Simulation summary

[MS1] HfGaAl (No. 187): ΔH_f = -0.4 eV atom⁻¹
[r²SCAN] TiTa2Mo3 (No. 123): ΔH_f = -0.1 eV atom⁻¹